Simulation summary

| crystal | system | theory | remark | result |
|---|---|---|---|---|
| amorphous TiO2 with 4.1×10¹⁴ OH/cm² | reaction O-H* + Mo(MeCp)(CO)2(NO) → O-Mo(CO)2(NO)* + MeCpH (Mo(MeCp)(CO)2(NO) = dicarbonyl(methylcyclopentadienyl)(nitrosyl)molybdenum), 10 Pa gas pressure, 1.46 nm² cell | transition-state theory on rev-vdW-DF2//r2SCAN+rVV10 | this method missed its lab check on sticking probabilities; one patch of a glass that a learned potential made | log10 of the site-normalised net rate (s⁻¹) at 150 °C, parallel reactions not considered -4.5; log10 of the site-normalised net rate (s⁻¹) at 250 °C, parallel reactions not considered -3.5; log10 of the site-normalised net rate (s⁻¹) at 350 °C, parallel reactions not considered -3.1; log10 of the site-normalised net rate (s⁻¹) at 450 °C, parallel reactions not considered -2.8 |
| amorphous Al2O3 with 7.2×10¹⁴ OH/cm² | reaction O-H* + HfCl4 → O-HfCl3* + HCl at a full inhibitor layer of bis(dimethylamino)dimethylsilane (bound by SiMe2(NMe2)2 + H* → SiC4H12N* + C2H7N; 1.8 per nm²), 10 Pa gas pressure, 1.11 nm² cell | transition-state theory on r2SCAN+rVV10 | not checked against measurements; a lower path may exist; from a constrained structure, not a true saddle; one patch of a glass that a learned potential made; the separated products may be too high; the slab has a lower form; the top may be a constrained point on the way into the layer; with estimated vibrations | log10 of the site-normalised net rate (s⁻¹) at 150 °C, parallel reactions not considered 0.0; log10 of the site-normalised net rate (s⁻¹) at 250 °C, parallel reactions not considered 1.3; log10 of the site-normalised net rate (s⁻¹) at 350 °C, parallel reactions not considered 1.0 |
| amorphous HfO2 with 6.7×10¹⁴ OH/cm² | reaction OH* + tBuCOOH → O2CtBu* + H2O (tBuCOOH = pivalic acid), 10 Pa gas pressure, 1.19 nm² cell | transition-state theory on optB88-vdW//r2SCAN+rVV10 | r2SCAN+rVV10 missed its lab check on sticking probabilities; an upper limit; no saddle was found; one patch of a glass that a learned potential made; other bonds change too; with estimated vibrations | log10 of the site-normalised net rate (s⁻¹) at 150 °C, parallel reactions not considered 4.4; log10 of the site-normalised net rate (s⁻¹) at 250 °C, parallel reactions not considered 4.4; log10 of the site-normalised net rate (s⁻¹) at 350 °C, parallel reactions not considered 4.3; log10 of the site-normalised net rate (s⁻¹) at 450 °C, parallel reactions not considered 4.3 |
| bare TiN(100) | reaction Mo(C6H6)2 → C12H11Mo* + H* (by C-H scission, on the surface's metal atoms) at a full inhibitor layer of butanethiol (bound by BuSH → C4H9S* + ½ H2; 5.6 per nm²), 1.78 nm² cell, gas at 10 Pa | transition-state theory on rev-vdW-DF2//r2SCAN+rVV10 | not checked against measurements; a structure isn't fully relaxed; from a constrained structure, not a true saddle; its electronic state is in doubt; the final products' energy is unknown; the inhibitors move aside, over an unknown barrier; the reference layer relaxed to a lower form; with estimated vibrations | log10 of the site-normalised net rate (s⁻¹) at 150 °C, parallel reactions not considered -80.9; log10 of the site-normalised net rate (s⁻¹) at 250 °C, parallel reactions not considered -65.4; log10 of the site-normalised net rate (s⁻¹) at 350 °C, parallel reactions not considered -54.9 |
| clean W(110) surface | reaction Hf(OiPr)4 → C12H27HfO4* + H* (by C-H scission; Hf(OiPr)4 = tetraisopropoxohafnium) at a full inhibitor layer of (dimethylamino)trimethylsilane (bound by SiMe3(NMe2) → SiC5H14N* + ½ H2; 2.0 per nm²), 10 Pa gas pressure, 1.48 nm² cell | transition-state theory on rev-vdW-DF2//r2SCAN+rVV10 | not checked against measurements; an unconfirmed saddle; assumes that the H is carried off; the inhibitors move aside, over an unknown barrier; with estimated vibrations | log10 of the site-normalised net rate (s⁻¹) at 150 °C, parallel reactions not considered -12.4; log10 of the site-normalised net rate (s⁻¹) at 250 °C, parallel reactions not considered -11.3; log10 of the site-normalised net rate (s⁻¹) at 350 °C, parallel reactions not considered -10.5 |
| H-terminated Si(100)-(2×1), one H per surface dimer atom | reaction Si-H* + Ru(EtCp)(dmpd) → Si-Ru(EtCp)* + Hdmpd (Ru(EtCp)(dmpd) = (2,4-dimethylpentadienyl)(ethylcyclopentadienyl)ruthenium), 10 Pa gas pressure, 1.18 nm² cell | transition-state theory on optB88-vdW//r2SCAN+rVV10 | r2SCAN+rVV10 missed its lab check on sticking probabilities; crowded by its periodic images | log10 of the site-normalised net rate (s⁻¹) at 150 °C, parallel reactions not considered -8.5; log10 of the site-normalised net rate (s⁻¹) at 250 °C, parallel reactions not considered -7.0; log10 of the site-normalised net rate (s⁻¹) at 350 °C, parallel reactions not considered -6.0; log10 of the site-normalised net rate (s⁻¹) at 450 °C, parallel reactions not considered -5.2 |
| clean Cu(111) surface | reaction HfCp(NMe2)3 → C11H22HfN3* + H* (by C-H scission; HfCp(NMe2)3 = (cyclopentadienyl)tris(dimethylamido)hafnium) at a full inhibitor layer of butylamine (bound by BuNH2 → C4H10N* + ½ H2; 6.1 per nm²), 10 Pa gas pressure, 1.48 nm² cell | transition-state theory on rev-vdW-DF2//r2SCAN+rVV10 | not checked against measurements; a surface atom is drawn up, over an unknown barrier; from a constrained structure, not a true saddle; the final products' energy is unknown; with estimated vibrations | log10 of the site-normalised net rate (s⁻¹) at 150 °C, parallel reactions not considered -47.8; log10 of the site-normalised net rate (s⁻¹) at 250 °C, parallel reactions not considered -39.2; log10 of the site-normalised net rate (s⁻¹) at 350 °C, parallel reactions not considered -33.3 |
| methylated a-SiO2 (SiOCH model) with 2.8 Si-CH3 and 1.4 OH per nm² | reaction AsH3 → AsH2* + H* (with the H going to the surface's O, opening one of the surface's Si-O bonds), 10 Pa gas pressure, 1.45 nm² cell | transition-state theory on HSE06-D3(BJ)//r2SCAN+rVV10 | r2SCAN+rVV10 missed its lab check on sticking probabilities; a lower path may exist; one patch of a glass that a learned potential made; the product can fall back, so it assumes a further step that takes 1 s; the slab may have a lower form; with estimated vibrations | log10 of the site-normalised net rate (s⁻¹) at 150 °C, parallel reactions not considered -27.8; log10 of the site-normalised net rate (s⁻¹) at 250 °C, parallel reactions not considered -25.0; log10 of the site-normalised net rate (s⁻¹) at 350 °C, parallel reactions not considered -23.1; log10 of the site-normalised net rate (s⁻¹) at 450 °C, parallel reactions not considered -21.8 |
| AlN(0001) with 0.75 ML NH2 + 0.25 ML NH3 on the surface Al atoms | reaction NH2* + aniline → NHPh* + NH3, 10 Pa gas pressure, 1.00 nm² cell | transition-state theory on optB88-vdW//r2SCAN+rVV10 | r2SCAN+rVV10 missed its lab check on sticking probabilities; a higher saddle may lie on the way; other bonds change too; the polar slab has an unscreened field; the saddle may be that of another motion | log10 of the site-normalised net rate (s⁻¹) at 150 °C, parallel reactions not considered -13.6; log10 of the site-normalised net rate (s⁻¹) at 250 °C, parallel reactions not considered -11.1; log10 of the site-normalised net rate (s⁻¹) at 350 °C, parallel reactions not considered -9.4; log10 of the site-normalised net rate (s⁻¹) at 450 °C, parallel reactions not considered -8.2 |
| β-Si3N4(0001) with 6.0 OH and 6.0 NH per nm² | reaction O-H* + Ru(tmm)(CO)3 → O-Ru(CO)3(tmm·H)* (Ru(tmm)(CO)3 = tricarbonyl(trimethylenemethane)ruthenium) at a full inhibitor layer of bis(dimethylamino)dimethylsilane (bound by SiMe2(NMe2)2 + H* → SiC4H12N* + C2H7N; 2.0 per nm²), less one molecule per cell,, 1.50 nm² cell, gas at 10 Pa | transition-state theory on r2SCAN+rVV10 | not checked against measurements; the product can fall back, so it assumes a further step that takes 1 s; the slab has a lower form; with estimated vibrations | log10 of the site-normalised net rate (s⁻¹) at 150 °C, parallel reactions not considered -10.2; log10 of the site-normalised net rate (s⁻¹) at 250 °C, parallel reactions not considered -10.2; log10 of the site-normalised net rate (s⁻¹) at 350 °C, parallel reactions not considered -10.9 |
| a-WO3 surface (4.1 OH nm⁻²) representing the native oxide of tungsten | reaction O-H* + MoO2Cl2 → O-MoO2Cl* + HCl at a full inhibitor layer of bis(dimethylamino)dimethylsilane (bound by SiMe2(NMe2)2 + 2 H* → SiC4H13N* + C2H7N; 2.0 per nm²), less one molecule per cell,, 10 Pa gas pressure, 1.46 nm² cell | transition-state theory on optB88-vdW//r2SCAN+rVV10 | not checked against measurements; from a constrained structure, not a true saddle; one patch of a glass that a learned potential made; with estimated vibrations | log10 of the site-normalised net rate (s⁻¹) at 250 °C, parallel reactions not considered 4.2; log10 of the site-normalised net rate (s⁻¹) at 400 °C, parallel reactions not considered 4.1; log10 of the site-normalised net rate (s⁻¹) at 550 °C, parallel reactions not considered 4.0 |
| bare Ru(0001) | reaction [C6H17NSi2]H* + Hf(NMe2)4 → [C6H17NSi2]Hf(NMe2)3* + HNMe2 (Hf(NMe2)4 = tetrakis(dimethylamido)hafnium) at a full inhibitor layer of hexamethyldisilazane (bound by SiMe3(NHSiMe3) → Si2C6H18N* + ½ H2; 1.9 per nm²), 1.57 nm² cell, gas at 10 Pa | transition-state theory on rev-vdW-DF2//r2SCAN+rVV10 | not checked against measurements; other bonds change too; with estimated vibrations | log10 of the site-normalised net rate (s⁻¹) at 150 °C, parallel reactions not considered -5.2; log10 of the site-normalised net rate (s⁻¹) at 250 °C, parallel reactions not considered -5.5; log10 of the site-normalised net rate (s⁻¹) at 350 °C, parallel reactions not considered -5.7 |